{"formula": "bismuthyl iodide", "sg": "Cmcm", "xc": "r2SCAN+rVV10", "formation enthalpy [eV atom⁻¹]": -1.1}
{"formula": "Co2Mn4Si3", "sg": "Amm2", "xc": "r²SCAN", "largest atomic magnetic moment [Bohr magnetons]": 3.24, "saturation magnetic polarisation J_s [T]": 1.51, "magnitude of the spin polarisation P at the Fermi energy [%]": 44, "lowest energy among non-FM spin configurations, referenced to FM [meV per magnetic atom]": 72}
{"formula": "K2Li2PbO4", "sg": "P-1", "xc": "r²SCAN", "cell volume per atom [Å³/atom]": 16}
{"formula": "HgBaS2", "sg": "Pmc21", "xc": "HSE", "calculated minimum direct energy gap [eV]": 2.07}
{"formula": "AlPO4", "sg": "I-4", "xc": "r²SCAN", "mass per unit volume [g/cm³]": 2.20, "formation energy with respect to competing phases [meV/atom]": 7, "cohesive energy (E_coh) [eV atom⁻¹]": 5.91, "lab value": "AlPO4 (trigonal, P3121): density 2.566 g/cm³ (293 K)"}
{"formula": "lithium beryllium phosphate", "sg": "R3", "xc": "the Bethe-Salpeter equation (on r2SCAN's bands)", "E_b^BSE (lowest singlet exciton) [eV]": 1.101, "energy of the first bright exciton relative to the lowest singlet exciton [meV]": 503, "energy of the first non-dark singlet exciton relative to the lowest singlet [meV]": 0.000, "total oscillator strength density of the lowest-lying bright exciton [per nm³]": 0.17, "first bright exciton's oscillator strength in its most strongly absorbed polarisation [per nm³]": 0.5, "singlet–triplet exchange splitting of the lowest exciton [meV]": 152.2}
{"formula": "Mn2C6SbBr", "sg": "P3m1", "xc": "r2SCAN+rVV10", "mass per unit volume [g/cm³]": 3.78, "formation energy with respect to competing phases [meV/atom]": 164, "cohesive energy (E_coh) [eV atom⁻¹]": 5.82, "density of states at the Fermi level [per eV per atom]": 0.05}
{"formula": "K2CrReO6", "sg": "R3", "xc": "r2SCAN+U", "largest atomic magnetic moment [Bohr magnetons]": 2.39, "saturation magnetic polarisation J_s [T]": 0.00, "lowest energy among non-FM spin configurations, referenced to FM [meV per magnetic atom]": -8.5}
{"formula": "Ta2LaO6", "sg": "Cmmm", "xc": "r²SCAN", "net spin moment [μB per atom]": 0.0}
{"formula": "Au2MnAl", "sg": "Fm-3m", "xc": "r²SCAN", "formation enthalpy [eV atom⁻¹]": -0.4}
{"formula": "CuRbBr3", "sg": "Pm-3m", "xc": "r2SCAN+rVV10", "mass per unit volume [g/cm³]": 4.86, "formation energy with respect to competing phases [meV/atom]": 10, "cohesive energy (E_coh) [eV atom⁻¹]": 2.94, "density of states at the Fermi level [per eV per atom]": 0.31}
{"formula": "Co2PaSi2", "sg": "I4/mmm", "xc": "the Hubbard-I limit (on PBEsol, with multiplets scaled as the lanthanides' are)", "Hubbard-I f-ion valence": 4, "Hubbard-I charge-transfer energy Δ_CT (filled bands → f shell) [eV]": 2.3}